{"compound": "TiAlYO5", "space_group": "Pbam, no. 55", "system": "conduction electrons", "method": "r2SCAN with spin–orbit coupling", "Seebeck coefficient at 900 K (doping 1e+18 per cm³) [μV/K]": -730, "Seebeck coefficient at 900 K (doping 1e+19 per cm³) [μV/K]": -532, "Seebeck coefficient at 900 K (doping 1e+20 per cm³) [μV/K]": -335, "Seebeck coefficient at 900 K (doping 1e+21 per cm³) [μV/K]": -149}
{"compound": "CuYCaTe2Se", "space_group": "Cmcm, no. 63", "system": "hole carriers", "method": "r2SCAN with spin–orbit coupling", "remark": "The undoped crystal's own electrons and holes change the coefficient by 10 μV/K or more up to 10¹⁹ per cm³ at 900 K, and the second set's often at heavier doping and lower temperature too. Those values hang on the gap, and on giving electrons and holes the same relaxation time. r2SCAN usually makes a gap too narrow. HSE06 gives these bands a gap of 1.01 eV", "Seebeck coefficient at 900 K (doping 1e+18 per cm³) [μV/K]": 232, "Seebeck coefficient at 900 K (doping 1e+19 per cm³) [μV/K]": 394, "Seebeck coefficient at 900 K (doping 1e+20 per cm³) [μV/K]": 225, "Seebeck coefficient at 900 K (doping 1e+21 per cm³) [μV/K]": 91}
{"compound": "Mg4BaGe3", "space_group": "P4/mmm, no. 123", "method": "HSE06 with spin–orbit coupling", "undoped Seebeck coefficient with scattering by density of states (300 K) [μV/K]": -39, "undoped Seebeck coefficient with scattering by density of states (600 K) [μV/K]": -48, "undoped Seebeck coefficient with scattering by density of states (900 K) [μV/K]": -50}
{"compound": "MgMnSe2O8", "space_group": "I-4m2, no. 119", "method": "r2SCAN+U", "rms displacement along one axis at 0 K (Mg) [Å]": 0.062, "rms displacement along one axis at 0 K (Mn) [Å]": 0.046, "rms displacement along one axis at 0 K (Se) [Å]": 0.036, "rms displacement along one axis at 0 K (O) [Å]": 0.064}